{"formula": "amorphous SiO2 with a methylated surface, used as a model of SiOCH, having 2.8 Si-CH3 and 1.4 OH per square nanometer", "case": "reaction O-H* + HfCp2Cl2 → O-Hf(C5H5)Cl2* + CpH (HfCp2Cl2 = dichlorobis(cyclopentadienyl)hafnium), A = 1.45 nm² per cell", "xc": "optB88-vdW//r2SCAN+rVV10", "remark": "r2SCAN+rVV10 missed its lab check on barriers; a lower path may exist; one patch of a glass that a learned potential made; the slab may have a lower form", "transition-state energy relative to the adsorbed state [eV]": 1.13, "transition-state level, with the zero of energy at the separated reactants [eV]": 0.06}
{"formula": "a-InGaZnO4 (cooling rate 270 K/ps)", "case": "O atom (bonded to 2 Ga and 1 Zn; to 1 In, 2 Ga and 1 Zn without the defect; 2.09 Å from the defect) at interstitial H (charge +1; as a hydroxyl; nearest metals Zn at 2.4 Å, Zn at 2.5 Å, Ga at 2.6 Å, In at 2.8 Å and Zn at 2.8 Å)", "xc": "DFT-r2SCAN", "remark": "such values missed their lab check; a learned potential made the glass; includes a lasting rearrangement of the glass", "electric quadrupole coupling constant C_Q of the O-17 nucleus [MHz]": 3.82, "EFG asymmetry parameter η": 0.71}
{"formula": "pristine (-111) facet of monoclinic-phase HfO2", "case": "ordered monolayer of the phosphonic acid C6H7O3P (R-PO(OH)2 → RPO3H* + H*, R = phenyl, H* on a surface anion), molecular coverage 2.29 nm⁻², 1 per periodic cell", "xc": "rev-vdW-DF2", "remark": "this kind of calculation missed its lab check; such tilts were far too large; protons moved, so the layer isn't quite the equation's product", "angle between the chain axis and the surface normal [deg]": 9}
{"formula": "reaction Ru(C6H6)(chd)* → Ru(cyclo[CCHCHCHCHCH])(chd)* + H* on Ru(0001)", "case": "chd: 1,3-cyclohexadiene", "xc": "rev-vdW-DF2", "remark": "this method missed its lab check", "activation energy (Ea) relative to the adsorbed reactant state [eV]": 0.69, "transition-state energy relative to the gas-phase reactant [eV]": -1.06}